Hg₂CdS₃ (space group Imm2, No. 44) was studied in PET-OMat-S (machine-learned potential), where its cell volume per atom equals 26.7 Å³/atom.
NbRu3 (space group R-3m) was studied in HSEsol, where its cell volume per atom equals 14.0 Å³/atom.
Within TM, TiMo5Ge2 (space group P-4m2) is found to have a cell volume per atom of 15.0 Å³/atom.
ZnBAlS₄ (space group I4̄, No. 82) was studied in DFT-PBEsol, where its cell volume per atom equals 18.4 Å³/atom.